ordered Ge₀.₂₅Si₀.₇₅O₂ (Cmmm, orthorhombic), Sb_Si defect (site 1 of 2), on 1 of 6 sublattice sites
functional: LAK
remark: doubtful: the moment doesn't fit the electron count, so bands are partly filled on this k-mesh
net μ_spin per cell: 0.500 μB
largest local magnetic moment (spin contribution): 0.167 μB

YScB₂O₆ (R3̄, rhombohedral), V_B× defect, 40-atom simulation cell
functional: PBE
net μ_spin per cell: 3 μB
largest local magnetic moment (spin contribution): 0.361 μB

ordered HfSn₀.₅Si₀.₅O₄ (I4̄m2, tetragonal), Y_Hf defect (4-fold site), on 1 of 4 sublattice sites
functional: PBE
remark: doubtful: the moment doesn't fit the electron count, so bands are partly filled on this k-mesh
net μ_spin per cell: 0.628 μB
largest local magnetic moment (spin contribution): 0.029 μB

alpha-silicon nitride, S_N defect (site 1 of 4), on 1 of 16 sublattice sites
functional: PBE
net μ_spin per cell: 1 μB
largest local magnetic moment (spin contribution): 0.121 μB

ordered Mg₀.₇₅Hg₀.₂₅O (Cmmm, orthorhombic), V_Hg× defect, 32-atom simulation cell
functional: PBE
net μ_spin per cell: 2 μB
largest local magnetic moment (spin contribution): 0.156 μB

ordered Mg₀.₇₅Zn₀.₂₅F₂ (Immm, orthorhombic), V_F× defect (site 1 of 3), 36-atom simulation cell
functional: PBEsol
net μ_spin per cell: 1 μB
largest local magnetic moment (spin contribution): 0.036 μB

α-aluminum trifluoride (R3̄c, rhombohedral), Cd_Al defect, on 1 of 8 sublattice sites
functional: PBEsol
net μ_spin per cell: 1 μB
largest local magnetic moment (spin contribution): 0.191 μB

platinum diselenide, In_Pt defect in a sheet, x_In = 14.3%
functional: PBEsol
net μ_spin per cell: 1 μB
largest local magnetic moment (spin contribution): 0.066 μB